cubic Y<sub>2</sub>O<sub>3</sub>, complex formed by Ge incorporated on the Y sublattice and a native O interstitial, charge 0, spin 1/2, on the Y site with 6 O at a mean 2.28 Å, about C1 symmetry, nucleus: Y with 7 O at 2.17 to 3.03 Å, 2.17 Å from the atom with the most spin / HSE06 (remark: this charge is never the stable one; the isotropic part lacks core polarization) / ⁸⁹Y hyperfine A-tensor eigenvalue of smallest magnitude 3.73 MHz / yttrium-89 principal hyperfine coupling of intermediate magnitude 4.50 MHz / ⁸⁹Y hyperfine A-tensor eigenvalue of largest magnitude 4.95 MHz